When Ga1 Se3 Y1 [Cmc21] is calculated with rev-vdW-DF2, the density is 4.77 g/cm³ and the energy above competing phases is 49 meV/atom.
We ran DFT-r2SCAN on Bi1 O4 Zr1 [P-1] and found that its density is 7.60 g/cm³, its energy above competing phases is 44 meV/atom and its cohesive energy is 5.60 eV/atom.
We ran r2SCAN+U on Mg1 Mo2 O7 [P21/c] and found that its density is 3.44 g/cm³ and its energy above competing phases is 8 meV/atom.
We ran r2SCAN+rVV10 on Bi4 Si1 Te7 [P-3m1] and found that its density is 7.31 g/cm³, its energy above competing phases is 77 meV/atom and its cohesive energy is 2.86 eV/atom.
As measured, Bi4 Pb1 Te7 (P-3m1) has a density of 7.89 g/cm³ (kochkarite, calculated from X-ray cell). When Bi4 Pb1 Te7 [P-3m1] is calculated with optB86b-vdW, the density is 7.74 g/cm³ and the energy above competing phases is 1 meV/atom.
We ran DFT-r2SCAN on Cr1 Hf4 N5 [R-3m] and found that its density is 12.57 g/cm³, its energy above competing phases is 62 meV/atom, its cohesive energy is 6.93 eV/atom and its states at Fermi level is 0.28 per eV per atom.
When Ga1 La6 Si2 [Immm] is calculated with r2SCAN+rVV10, the density is 5.94 g/cm³, the energy above competing phases is 28 meV/atom, the cohesive energy is 4.78 eV/atom and the states at Fermi level is 0.79 per eV per atom.
We ran r2SCAN+U on Ca3HfV12O32 [C2/m] and found that its density is 3.75 g/cm³ and its energy above competing phases is 29 meV/atom.
When Dy1 La1 O3 [Pnma] is calculated with DFT-r2SCAN, the density is 7.60 g/cm³ and the energy above competing phases is 18 meV/atom.
When Nb3Si (P42/n) is measured, the density is 7.53 g/cm³ (Ti3P type). We ran r2SCAN+rVV10 on Ti3P-type Nb3Si [P42/n] and found that its density is 7.53 g/cm³, its energy above competing phases is 13 meV/atom, its cohesive energy is 6.77 eV/atom and its states at Fermi level is 0.59 per eV per atom.
When Ba1 Co1 O5 Sm2 [Immm] is calculated with r2SCAN+U, the density is 7.33 g/cm³ and the energy above competing phases is -31 meV/atom.
In experiments on Pt3In (Pm-3m), the density is 18.33 g/cm³ (yixunite). When L12 Pt3In is calculated with DFT-r2SCAN, the density is 17.97 g/cm³, the energy above competing phases is -38 meV/atom, the cohesive energy is 5.29 eV/atom and the states at Fermi level is 0.78 per eV per atom.
We ran DFT-r2SCAN on B5 C1 La1 [P4mm] and found that its density is 4.98 g/cm³, its energy above competing phases is 202 meV/atom, its cohesive energy is 6.43 eV/atom and its states at Fermi level is 0.21 per eV per atom.
We ran DFT-r2SCAN on hexagonal SrAl2O4 [P63] and found that its density is 3.55 g/cm³, its energy above competing phases is 7 meV/atom and its cohesive energy is 6.22 eV/atom.
We ran DFT-r2SCAN on HgIn4Sb4Te [R3m] and found that its density is 5.99 g/cm³, its energy above competing phases is 3 meV/atom, its cohesive energy is 2.49 eV/atom and its states at Fermi level is 0.00 per eV per atom.
We ran r2SCAN+D4 on As2TeS6 [C2/m] and found that its density is 4.05 g/cm³, its energy above competing phases is 167 meV/atom and its states at Fermi level is 0.51 per eV per atom.
We ran DFT-r2SCAN on B2 Ge1 Ir5 Mg2 [P4/mbm] and found that its density is 14.19 g/cm³, its energy above competing phases is -77 meV/atom, its cohesive energy is 6.08 eV/atom and its states at Fermi level is 0.12 per eV per atom.
Measurements on Ni3Sn2S2 (R-3m) find a density of 6.97 g/cm³ (rhombohedral, calculated from X-ray cell). We ran DFT-r2SCAN on shandite-type Ni3Sn2S2 [R-3m] and found that its density is 6.95 g/cm³, its cohesive energy is 4.16 eV/atom and its states at Fermi level is 0.405 per eV per atom.
We ran DFT-r2SCAN on Gd4 Li1 Pd2 Sb1 [I4/mcm] and found that its density is 8.05 g/cm³, its energy above competing phases is 32 meV/atom, its cohesive energy is 4.33 eV/atom and its states at Fermi level is 0.60 per eV per atom.
We ran DFT-r2SCAN on Mg4 Pd1 Sr1 [Pmma] and found that its density is 3.23 g/cm³, its energy above competing phases is 3 meV/atom, its cohesive energy is 2.44 eV/atom and its states at Fermi level is 0.52 per eV per atom.
When Ag6 Si2 Y1 [P4/mmm] is calculated with DFT-r2SCAN, the density is 8.16 g/cm³, the energy above competing phases is 30 meV/atom, the cohesive energy is 3.61 eV/atom and the states at Fermi level is 0.30 per eV per atom.
We ran DFT-r2SCAN on Fe1 Gd3 O6 [Cmc21] and found that its density is 7.46 g/cm³, its energy above competing phases is 0 meV/atom and its cohesive energy is 6.62 eV/atom.
We ran DFT-r2SCAN on Hf4 Mg1 N5 [I4/m] and found that its density is 11.84 g/cm³, its energy above competing phases is 17 meV/atom, its cohesive energy is 6.94 eV/atom and its states at Fermi level is 0.19 per eV per atom.
As measured, YVO4 (I41/amd) has a density of 4.22 g/cm³ (298 K). We ran DFT-r2SCAN on scheelite-type YVO4 [I41/a] and found that its density is 4.78 g/cm³, its energy above competing phases is 24 meV/atom and its cohesive energy is 6.63 eV/atom.